## α-cristobalite SiO2(101) with 4.9 single silanols per nm², C atom (bonded to H, 2 C and Y; one of 12 alike) of intact adsorbed Y(MeCp)3, coverage 0.61 per nm²
r2SCAN ΔSCF on r2SCAN+rVV10 geometries results
remark: not checked against measurements
core-level C 1s binding-energy shift (relative to C bonded to H, 2 C and Y in gaseous Y(MeCp)3, 1.41, 1.42 and 2.65 Å from its heavy neighbours): -0.38 eV
initial-state part of the C 1s shift (relative to C bonded to H, 2 C and Y in gaseous Y(MeCp)3, 1.41, 1.42 and 2.65 Å from its heavy neighbours): 0.17 eV
final-state (screening) part of the C 1s shift (relative to C bonded to H, 2 C and Y in gaseous Y(MeCp)3, 1.41, 1.42 and 2.65 Å from its heavy neighbours): -0.55 eV

## hydroxylated (0001) surface of α-Al$_2$O$_3$ with a bridging OH density of 15.3 nm⁻², C atom (bonded to 3 H and Zn; one of 2 alike) of intact adsorbed ZnMe2, coverage 0.73 × 10¹⁴ cm⁻²
PBEsol ΔSCF on r2SCAN+rVV10 geometries results
remark: not checked against measurements
core-level C 1s binding-energy shift (relative to C bonded to 3 H and Zn in gaseous ZnMe2): -1.64 eV

## bare, unpassivated ($\bar{1}$11) surface of the monoclinic polymorph of HfO$_2$, C atom (bonded to 3 H and In, and to Hf of the surface) of intact adsorbed InMe3, coverage 0.76 × 10¹⁴ cm⁻²
HSE06 ΔSCF on r2SCAN+rVV10 geometries results
remark: not checked against measurements
C 1s binding energy shift with respect to C bound to 3 H and one In in gaseous trimethylindium: -0.76 eV

## (2×1)-reconstructed Si(100) surface with each dimer atom capped by one H, C atom (in CH3O2; bonded to 2 H and 2 O) of reacted HCOOH (turned into CH3O2 (with H from the slab, on Si)), coverage 0.85 × 10¹⁴ cm⁻²
PBEsol ΔSCF on r2SCAN+rVV10 geometries results
remark: not checked against measurements; other products may be lower
C 1s core-electron binding energy shift (ΔCEBE) from C attached to H and 2 O in gaseous HCOOH: -3.14 eV

## bare, unpassivated ($\bar{1}$11) surface of the monoclinic polymorph of ZrO$_2$, C atom (in C5H7O2; bonded to O and 2 C; one of 2 alike) of reacted acetylacetone (enol) (split into C5H7O2 (on Zr) and H (on O)), coverage 0.75 × 10¹⁴ cm⁻²
HSE06 ΔSCF on r2SCAN+rVV10 geometries results
remark: not checked against measurements; other products may be lower
C 1s core-level shift relative to C bonded to O and 2 C in gas-phase Hacac (heavy-atom neighbors at 1.31, 1.38 and 1.49 Å): -0.67 eV

## clean Ru(0001) surface, C atom (in C12H13Ru; bonded to 2 C and Ru, and to Ru of the surface) of reacted (benzene)(1,3-cyclohexadiene)ruthenium (split into C12H13Ru (on Ru) and H (on Ru)), coverage 0.99 × 10¹⁴ cm⁻²
PBEsol ΔSCF on r2SCAN+rVV10 geometries results
remark: not checked against measurements; other products may be lower
core-level C 1s binding-energy shift (relative to C bonded to H, 2 C and Ru in gaseous Ru(C6H6)(chd), 1.42, 1.43 and 2.13 Å from its heavy neighbours, after adding the adsorbate-free surface's work function): -0.42 eV

## clean Ir(111) surface, C atom (in C3H9Si; bonded to 3 H and Si; one of 3 alike) of reacted SiHMe3 (split into C3H9Si (on Ir) and H (on Ir)), coverage 0.98 × 10¹⁴ cm⁻²
PBEsol ΔSCF on r2SCAN+rVV10 geometries results
remark: not checked against measurements; other products may be lower
core-level C 1s binding-energy shift (relative to C bonded to 3 H and Si in gaseous SiHMe3, after adding the adsorbate-free surface's work function): -1.38 eV

## clean W(110) surface, C atom (bonded to H and 2 C, and to 2 W of the surface) of intact adsorbed hexafluoroacetylacetone (enol), coverage 0.88 × 10¹⁴ cm⁻²
PBEsol ΔSCF on r2SCAN+rVV10 geometries results
remark: not checked against measurements
core-level C 1s binding-energy shift (relative to C bonded to H and 2 C in gaseous Hhfac, after adding the adsorbate-free surface's work function): -2.25 eV

## clean Mo(110) surface, C atom (bonded to 3 H and N; one of 3 alike) of intact adsorbed NMe3, coverage 0.89 × 10¹⁴ cm⁻²
r2SCAN ΔSCF on r2SCAN+rVV10 geometries results
remark: not checked against measurements
core-level C 1s binding-energy shift (relative to C bonded to 3 H and N in gaseous NMe3, after adding the adsorbate-free surface's work function): -0.82 eV
initial-state part of the C 1s shift (relative to C bonded to 3 H and N in gaseous NMe3, after adding the adsorbate-free surface's work function): 1.77 eV
final-state (screening) part of the C 1s shift (relative to C bonded to 3 H and N in gaseous NMe3, after adding the adsorbate-free surface's work function): -2.59 eV

## β-Si3N4(0001) with 6.0 NH2 and 6.0 NH per nm², C atom (in C8H8O2Ru; bonded to H, 2 C and Ru; C-C 1.42 to 1.43 Å, C-Ru 2.16 Å; one of 2 alike) of the adsorbed product of the step Ru(chd)(CO)3 → Ru(chd)(CO)2* + CO (chd = 1,3-cyclohexadiene), coverage 0.67 per nm²
r2SCAN ΔSCF on r2SCAN+rVV10 geometries results
remark: not checked against measurements; the product may have lower forms
core-level C 1s binding-energy shift (relative to C bonded to H, 2 C and Ru in gaseous Ru(chd)(CO)3, 1.43, 1.51 and 2.22 Å from its heavy neighbours): -1.20 eV
initial-state part of the C 1s shift (relative to C bonded to H, 2 C and Ru in gaseous Ru(chd)(CO)3, 1.43, 1.51 and 2.22 Å from its heavy neighbours): -0.69 eV
final-state (screening) part of the C 1s shift (relative to C bonded to H, 2 C and Ru in gaseous Ru(chd)(CO)3, 1.43, 1.51 and 2.22 Å from its heavy neighbours): -0.51 eV

## bare Rh(111), C atom (bonded to H, C and 2 Co) of intact adsorbed dicobalt hexacarbonyl tert-butylacetylene, coverage 1.01 per nm²
RPBE ΔSCF on r2SCAN+rVV10 geometries results
remark: not checked against measurements; at best metastable, as a reacted form is lower
core-level C 1s binding-energy shift (relative to C bonded to H, C and 2 Co in gaseous CCTBA, after adding the adsorbate-free surface's work function): -1.55 eV

## bare Pt(111), C atom (in C9H9O3Ru; bonded to O and Ru) of the adsorbed product of the step Ru(dmbd)(CO)3 → C9H9O3Ru* + H* (Ru(dmbd)(CO)3 dissociates at a C-H bond of one of the diene's methyls; dmbd = 2,3-dimethylbutadiene), coverage 0.94 per nm²
r2SCAN ΔSCF on r2SCAN+rVV10 geometries results
remark: not checked against measurements; the program warned about the relaxation's electronic state; the product may have lower forms
C 1s core-level shift (work function of the adsorbate-free surface added) with respect to C bound to O and Ru in gaseous Ru(dmbd)(CO)$_3$: -0.84 eV
initial-state part of the C 1s shift (relative to C bonded to O and Ru in gaseous Ru(dmbd)(CO)3, after adding the adsorbate-free surface's work function): 1.48 eV
final-state (screening) part of the C 1s shift (relative to C bonded to O and Ru in gaseous Ru(dmbd)(CO)3, after adding the adsorbate-free surface's work function): -2.32 eV

## clean (010)-oriented NiSi surface (Pnma convention, b shorter than a and c), C atom (bonded to 3 F and C) of intact adsorbed CF3COOH, coverage 0.89 × 10¹⁴ cm⁻²
RPBE ΔSCF on r2SCAN+rVV10 geometries results
remark: not checked against measurements; the thin slab distorts; the surface is metastable, as it has a lower form; at best metastable, as a reacted form is lower
C 1s core-electron binding energy shift (ΔCEBE) from C attached to 3 F and another C in an isolated CF$_3$COOH molecule, with the adsorbate-free slab's work function added: -2.69 eV

## 4H-SiC, N-C pair (N$_{\mathrm{i}}$–C$_{\mathrm{i}}$), 4H polytype, charge -1, on the C site with 4 Si at 1.89 Å, atom: C with 2 C at 1.52 to 1.56 Å and 2 Si at 1.72 to 1.97 Å, part of the defect
r2SCAN ΔSCF results
remark: such values missed their lab check
C 1s XPS chemical shift vs. the mean of all carbon sites in the defect-free crystal: -1.08 eV
initial-state component of the C 1s XPS chemical shift, referenced to the mean of all carbon sites in the defect-free crystal: -0.99 eV
final-state contribution to the C 1s core-level shift relative to the average over C sites in the perfect crystal: -0.09 eV

## clean Al(111) surface, C atom (bonded to 2 H, C and Zn; one of 2 alike) of intact adsorbed ZnEt2, coverage 0.91 × 10¹⁴ cm⁻²
r2SCAN ΔSCF on r2SCAN+rVV10 geometries results
remark: not checked against measurements; at best metastable, as a reacted form is lower
core-level C 1s binding-energy shift (relative to C bonded to 2 H, C and Zn in gaseous ZnEt2, after adding the adsorbate-free surface's work function): -2.23 eV
initial-state part of the C 1s shift (relative to C bonded to 2 H, C and Zn in gaseous ZnEt2, after adding the adsorbate-free surface's work function): 0.38 eV
final-state (screening) part of the C 1s shift (relative to C bonded to 2 H, C and Zn in gaseous ZnEt2, after adding the adsorbate-free surface's work function): -2.61 eV

## bare MgO(100), C atom (in C5H7O2; bonded to O and 2 C; one of 2 alike) of reacted acetylacetone (enol) (split into C5H7O2 (on Mg) and H (on O)), coverage 0.71 per nm²
HSE06 ΔSCF on r2SCAN+rVV10 geometries results
remark: not checked against measurements; other products may be lower; less sure, as electrons probably drifted into a level that the hole pulls down
C 1s core-level shift relative to C bonded to O and 2 C in gas-phase Hacac (heavy-atom neighbors at 1.31, 1.38 and 1.49 Å): -1.70 eV

## bare C54-TiSi2(001), C atom (bonded to 3 H and In, and to Ti of the surface) of intact adsorbed InMe3, coverage 0.64 per nm²
RPBE ΔSCF on r2SCAN+rVV10 geometries results
remark: not checked against measurements; the thin slab distorts; the surface is metastable, as it has a lower form; at best metastable, as a reacted form is lower
C 1s core-level shift relative to C bonded to 3 H and In in gas-phase InMe3, with the work function of the adsorbate-free surface added: -2.09 eV

## adsorbate-free (111) surface of CoSi$_2$ with Si/Co/Si as its top three atomic layers, C atom (in CO; bonded to O, and to Co of the surface) of reacted Co(CO)3(NO) (split into C2CoNO3 (on Co and Si) and CO (on Co)), coverage 0.91 × 10¹⁴ cm⁻²
r2SCAN ΔSCF on r2SCAN+rVV10 geometries results
remark: not checked against measurements; other products may be lower
binding-energy shift ΔE$_b$ of the C 1s photoemission peak after adding the work function of the surface without adsorbates, taking C attached to O and Co in gas-phase Co(CO)$_3$(NO) as zero: -2.59 eV
initial-state part of the C 1s shift (relative to C bonded to O and Co in gaseous Co(CO)3(NO), after adding the adsorbate-free surface's work function): 0.46 eV
final-state (screening) part of the C 1s shift (relative to C bonded to O and Co in gaseous Co(CO)3(NO), after adding the adsorbate-free surface's work function): -3.05 eV

## hydroxylated hexagonal La$_2$O$_3$(0001) (10.0 OH/nm²), C atom (in C6H16HfN2; bonded to 3 H and C; one of 2 alike) of the adsorbed product of the step O-H* + O-Hf(NEtMe)3* → (O)2Hf(NEtMe)2* + HNEtMe (earlier: Hf(NEtMe)4 binds at O-H and loses NEtMe as HNEtMe), coverage 0.83 × 10¹⁴ cm⁻²
HSE06 ΔSCF on r2SCAN+rVV10 geometries results
remark: not checked against measurements; one of several forms of this termination; the surface is metastable, as it has a lower form; the product may have lower forms; a little less sure, as it converged slowly
C 1s core-level shift (CLS) relative to the C atom with 3 H and one C as nearest neighbors in the free Hf(NEtMe)4 molecule: -1.49 eV

## clean RuAl(110) slab, C atom (bonded to 3 H and C; one of 3 alike) of intact adsorbed (2,4-dimethylpentadienyl)(ethylcyclopentadienyl)ruthenium, coverage 1.00 × 10¹⁴ cm⁻²
PBEsol ΔSCF on r2SCAN+rVV10 geometries results
remark: not checked against measurements; partly dissociated, with a bond stretched by over 18%
core-level C 1s binding-energy shift (relative to C bonded to 3 H and C in gaseous Ru(EtCp)(dmpd), 1.51 Å from its heavy neighbour, after adding the adsorbate-free surface's work function): -0.55 eV

## SiO2 on 4H-SiC(11-20), C atom (bonded to 1 F at 1.42 Å and 3 Si at 1.85 to 1.89 Å; bonded to the added F; 0.8 Å into the 4H-SiC from the interface) at a C dangling bond (backed by three Si) with added F (charge 0; 0.2 Å into the 4H-SiC from the interface) in a stack
PBEsol ΔSCF on HSE06 geometries results
remark: atoms' shifts narrowly missed their lab check; one small model of the interface
C 1s XPS chemical shift from the mean binding energy in the defect-free 4H-SiC interior: 1.76 eV
ΔE$_{init}$(C 1s) relative to the mean binding energy inside defect-free 4H-SiC: 1.28 eV
total minus initial-state C 1s core-level shift, both referenced to the mean line inside defect-free 4H-SiC: 0.48 eV

## clean (100) surface of germanium with p(2×2) ordering of buckled dimers, C atom (bonded to 3 H and N; one of 2 alike) of intact adsorbed SiMe3(NMe2), coverage 0.78 × 10¹⁴ cm⁻²
r2SCAN ΔSCF on r2SCAN+rVV10 geometries results
remark: not checked against measurements
C 1s core-level shift (CLS) from the C site with 3 H and one N as nearest neighbors in an isolated DMATMS molecule: -0.48 eV
initial-state term of the carbon 1s core-level shift (CLS), taking carbon bonded to 3 H and N in an isolated (CH₃)₃SiN(CH₃)₂ molecule as zero: 1.53 eV
core-hole screening contribution to the C 1s BE shift with respect to C bonded to 3 H and one N in the free Me3SiNMe2 molecule: -2.01 eV